Simulation summary

Calculations on Ni1 Pt1 Ta1 in No. 40 with r2SCAN meta-GGA yield a volume of 14.6 Å³/atom.

With r2SCAN meta-GGA, we obtain for Ge2 La5 Ru1 in No. 55 a volume of 28.9 Å³/atom.